Calculated properties

a free-standing (111) film of 5 cation layers cut from monoclinic (P21/c) HfO2, with 3 HCl taken up on each face per 49 Å² cell by one-shot HSE06 on r²SCAN+rVV10 orbitals and geometries (remark: not checked against measurements; sensitive to the arrangement of H; the k-mesh can miss a band edge) => ionisation energy I (mean of top and bottom faces) 8.65 eV, depth of the conduction band minimum below the vacuum level, averaged over both faces 3.84 eV
adsorbed N₂O → adsorbed NO + adsorbed N on Ir(111) bearing 2.5 Me-amd ligands per nm², 1.61 nm² cell, Me-amd: N,N'-dimethylacetamidinate by optB88-vdW//rev-vdW-DF2 (remark: the same calculation in rev-vdW-DF2 missed its lab check on clean surfaces' barriers; the barrier may be too high, as the path starts above the reactants' lowest state) => activation barrier relative to the adsorbed reactant 0.76 eV, reverse Ea relative to isolated adsorbed products 1.76 eV, transition-state energy referenced to the vapor-phase reactant -0.37 eV
sphalerite zinc selenide, Er replacing Zn (ErZn), Δμi = 0 for all elements, relative to the elemental phases by rev-vdW-DF2 with HSE06 band edges (remark: the guest's 4f shell is frozen; not checked against measurements) => formation energy (EF = Eg/2) -1.45 eV, most stable charge state with the Fermi level at midgap 1 e
gaseous Ga(MeCp), name: (methylcyclopentadienyl)gallium by binary-encounter-Bethe (BEB) theory on G0W0 levels//ωB97X-D3(BJ) (remark: not checked against measurements) => 70 eV total electron ionisation (EI) cross-section 18.4 Å², 100 eV total electron ionisation (EI) cross-section 17.8 Å², 200 eV total electron ionisation (EI) cross-section 14.1 Å², 500 eV total electron ionisation (EI) cross-section 8.43 Å², 1000 eV total electron ionisation (EI) cross-section 5.20 Å²
gas-phase dissociative ionization e⁻ + MnCp(CO)(NCMe) → Mn(CO)(NCMe)⁺ (rearranged) + Cp + 2 e⁻, NCMe: acetonitrile by ωB97M-V//ωB97X-D3(BJ) (remark: not checked against measurements; a ground state's spin is unsure) => thermodynamic threshold energy at 0 K 8.38 eV
InAlP2 (P-4m2), W on In's site, in the growth that favours it most, with chemical potentials relative to the elements of -0.09 eV for W and 0 eV for In by r²SCAN with HSE06 band edges (remark: an unsure finite-size correction; not checked against measurements) => formation energy (charge -3, Fermi level at VBM) 10.46 eV
C interstitial near the nitrided SiO₂/4H-SiC interface on the polar faces, 0.6 Å into the amorphous SiO2 from interface 2, the C face, (000-1), of 4H-SiC against nitrided SiO2, bonded to 1 C + 3 Si at charge +2, bonded to 1 C + 2 Si at charge -4 by DFT-HSE06 (remark: one site in one model; includes a wider rearrangement of the stack; the defect moves or rebonds away from this site; its depth differs with its charge; this method missed its lab check) => effective electron correlation energy, U_eff, of the defect in charge state 0 3.06 eV
wurtzite GaN (P63mc), Be on Ga's site next to a vacancy of Ga, charge -1, spin 3/2, about C1 symmetry, nucleus: Ga with 4 N at 1.92 to 1.95 Å, 5.23 Å from the atom with the most spin by DFT-HSE06 (remark: the isotropic part lacks core polarization) => ⁶⁹Ga A-tensor eigenvalue of least magnitude -33.1 MHz, middle principal value of A(⁶⁹Ga) by magnitude -33.7 MHz, gallium-69 hyperfine parameter along the principal axis of strongest coupling -34.2 MHz
hafnon (hafnium silicate), N replacing O paired with F replacing O (NO–FO), charge +1, spin 1/2, about Cs symmetry, nucleus: O with 1 Si at 1.63 Å and 2 Hf at 2.10 to 2.32 Å, 2.96 Å from the atom with the most spin, mean of 2 alike by DFT-HSE06 => ¹⁷O hyperfine coupling (Axx + Ayy + Azz)/3 -3.97 MHz, electron–nuclear dipolar coupling constant T for ¹⁷O (A∥ = A_iso + 2T) -2.15 MHz, ¹⁷O quadrupole coupling constant -2.97 MHz, ηQ 0.83, net spin within the atom's Voronoi cell 0.012 electrons, net s-electron spin within the atom's projector augmented-wave sphere 0.001 electrons
La at the Σ7 (321)[1̄11] symmetric tilt grain boundary in bcc Mo, solute swapped for a Mo atom 2.0 Å from the plane of the boundary, one per 0.93 nm² of boundary area by DFT-r2SCAN (remark: this method missed its lab check) => ΔE_seg (bulk Mo substitutional reference, negative = exothermic segregation) -0.99 eV
a-In₂O₃, O atom (bonded to 4 In at 2.12 to 2.23 Å) (the lower in coupling of 2 such), defect-free, melt-quenched sample 7 by r²SCAN with semicore states (remark: such values missed their lab check; a learned potential made the glass) => ¹⁷O C_Q -1.81 MHz
bare RuAl(110), ordered monolayer of the phosphonic acid C11H25O3P (R-PO(OH)2 → RPO3H* + ½ H2, R = undecyl), 3.19 molecules per nm², 2 per cell by rev-vdW-DF2 (remark: this kind of calculation missed its lab check; r2SCAN+rVV10's magnetism here may be an artefact; such changes were mostly too negative) => ΔΦ -1.48 eV
gaseous IrS3, name: iridium trisulfide by G0W0@ωB97X-D3(BJ)//ωB97X-D3(BJ) (remark: not checked against measurements; spin-contaminated) => electron binding energy of occupied level 13, numbered downward from the highest with degenerate levels taken together 21.4 eV, electron binding energy of occupied level 14, numbered downward from the highest with degenerate levels taken together 21.8 eV, electron binding energy of occupied level 15, numbered downward from the highest with degenerate levels taken together 22.6 eV
4H-silicon carbide, Mg replacing Si paired with As replacing Si (MgSi–AsSi), 4H polytype, charge 0, spin 1/2, on the quasi-cubic site of Si and the quasi-cubic site of Si, about C1 symmetry, nucleus: Si with 4 C at 1.85 to 1.89 Å, 1.85 Å from the atom with the most spin, the higher in isotropic coupling's size of 2 such by DD-PBE0 on HSE06 geometries => net spin within the atom's Voronoi cell 0.003 electrons
alpha-alumina (R3̄c, rhombohedral), C replacing O paired with C replacing O (CO–CO), charge -1, spin 1/2, about C1 symmetry, nucleus: Al with 3 O at 1.79 to 1.84 Å and 2 C at 1.93 to 1.95 Å, 1.95 Å from the atom with the most spin by DFT-HSE06 => e²qQ/h of ²⁷Al -12.7 MHz, ηQ 0.65, net spin within the atom's Voronoi cell 0.095 electrons, net s-electron spin within the atom's projector augmented-wave sphere 0.001 electrons, p-projected spin magnetization within the atom's PAW sphere 0.034 electrons, d-projected spin magnetization within the atom's PAW sphere 0.028 electrons
perovskite SrTiO₃ with 6 Sr replaced by Ca and 6 Ti by Zr in a supercell of 8 formula units, one quasirandom arrangement, vanishing stress tensor, sp. gr. P1, pseudocubic directions labeled so that a ≤ b ≤ c by DFT-PBEsol (remark: not checked against measurements; the perovskite cell's tilts and polarity may come from its cation order; omits the quantum motion that keeps real SrTiO3 non-polar; includes local shifts around the defects) => mean polar displacement Δ_Ti along a 0.046 Å, b component of the average Ti polar displacement 0.032 Å, polar displacement parallel to c averaged over titanium sites 0.139 Å